First-principles data

Compound, Symmetry, Theory, Remark, Ratio of bulk modulus to shear modulus, Longitudinal sound velocity [km/s], Shear wave velocity [km/s], vm [km/s], Debye temperature θD [K], Minimum lattice thermal conductivity [W/(m K)]
Fe3Co, P4/nmm, DFT (r2SCAN), "metallic, and in good metals electrons carry most of the heat", 1.97, 6.28, 3.46, 3.85, 508, 1.4
Ni2Sn3, No. 194, DFT (r2SCAN), "metallic, and in good metals electrons carry most of the heat", 2.02, 4.60, 2.51, 2.80, 315, 0.76